Calculated properties

| Formula | Symmetry | System | Functional | Remark | Result |
|---|---|---|---|---|---|
| cubic perovskite rubidium magnesium fluoride | - | at 300 kelvin | DFT-r2SCAN | - | median mean free path of heat-carrying phonons 8.2 nm; median group velocity of heat-carrying phonons 2.8 km/s; median heat-carrier lifetime 3.6 ps |
| defect chalcopyrite HgIn2Te4 | I-4 | at 300 K | r²SCAN+rVV10 | - | κph 1.5 W/(m·K); lattice contribution to thermal conductivity in the isotopically pure limit 1.5 W/(m·K); lattice thermal conductivity κL for 100 nm grains 0.93 W/(m·K); lattice thermal diffusivity 1.3 mm²/s; CV/V 1.15 MJ/(m³ K); heat-capacity-weighted mean anharmonic linewidth relative to frequency (%) 1.6 |
| BiGeTe3 | P-31m | at 600 kelvin | r²SCAN+rVV10 | - | single-grain lattice thermal conductivity κl (a axis, 100 nm grain) 0.97 W/(m·K); single-grain lattice thermal conductivity κl (b axis, 100 nm grain) 0.97 W/(m·K); grain-interior phonon thermal conductivity parallel to c at 100 nm grain size 0.33 W/(m·K) |
| ZnAl10O16 | R3m | - | DFT-r2SCAN | - | ferroelectric switching barrier (upper bound) 311 meV atom⁻¹; potential-well depth of the polar phase (upper limit) 161 meV atom⁻¹; energy difference ΔE (non-polar reference minus polar structure) 161 meV atom⁻¹ |
| CsPdTe | C2/m | - | r²SCAN+rVV10 | - | Cs phonon band center 53 cm^-1; Pd phonon band center 120 cm^-1; Te phonon band center 97 cm^-1 |
| YCrO3 | Pnma | at 300 K | r²SCAN+U | - | κph 9.6 W/(m·K); lattice contribution to thermal conductivity in the isotopically pure limit 9.6 W/(m·K); lattice thermal conductivity κL for 100 nm grains 5.7 W/(m·K); lattice thermal diffusivity 3.3 mm²/s; CV/V 2.87 MJ/(m³ K); heat-capacity-weighted mean anharmonic linewidth relative to frequency (%) 1.4 |
| YVO2(SeO3)2 | Aem2 | - | r²SCAN+SOC | - | intrinsic carrier concentration ni at T = 900 K 5.9e+16 cm⁻³ |
| Ba3Fe2WO9 | P63mc | - | r²SCAN+U | - | F_vib(50 K) 56 meV atom⁻¹; F_vib(100 K) 54 meV atom⁻¹; F_vib(200 K) 41 meV atom⁻¹; F_vib(298 K) 21 meV atom⁻¹; F_vib(600 K) -81 meV atom⁻¹; F_vib(1000 K) -272 meV atom⁻¹ |
| Pt8In2As | P4/mmm | - | DFT-r2SCAN | - | Pt root mean square displacement (1D RMSD) at 0 K 0.031 Å; In root mean square displacement (1D RMSD) at 0 K 0.035 Å; As root mean square displacement (1D RMSD) at 0 K 0.037 Å |
| Rb2HgSnTe4 | I-42m | free holes | HSE06+SOC | - | thermopower S with 1e+18 carriers/cm³ at 600 K 635 μV K⁻¹; thermopower S with 1e+19 carriers/cm³ at 600 K 438 μV K⁻¹; thermopower S with 1e+20 carriers/cm³ at 600 K 249 μV K⁻¹; thermopower S with 1e+21 carriers/cm³ at 600 K 86 μV K⁻¹ |
| lithium yttrium polyphosphate | C2/c | - | DFT-r2SCAN | without LO-TO splitting | maximum zone-center phonon frequency (no LO-TO splitting) 1324 cm^-1 |
| Ge4SeS3 | Pm | - | r²SCAN+rVV10 | - | calculated band gap Eg 0.8 eV |
| NiPtF6 | R-3 | - | r²SCAN+U | - | F_vib(50 K) 58 meV atom⁻¹; F_vib(100 K) 56 meV atom⁻¹; F_vib(200 K) 45 meV atom⁻¹; F_vib(298 K) 27 meV atom⁻¹; F_vib(600 K) -69 meV atom⁻¹; F_vib(1000 K) -252 meV atom⁻¹ |
| Ba3Al2Ge2 | Immm | - | DFT-r2SCAN | - | resistivity ρa at T = 300 K 50 μΩ-cm; ρ (I ∥ b) at 300 K 110 μΩ-cm; ρc(300 K) 1100 μΩ-cm |
| La2Bi2Ti3O12 | Fmm2 | - | DFT-r2SCAN | - | ΔE_hull 0.0 meV atom⁻¹; cohesive energy per atom 6.18 eV per atom; ρ 7.01 g/cc; ΔHf (incl. SOC) -2.940 eV per atom |
| Ba5TaN4F2 | Amm2 | - | DFT-r2SCAN | has imaginary modes; may be too low, without LO-TO splitting | ω_max 785 cm^-1 |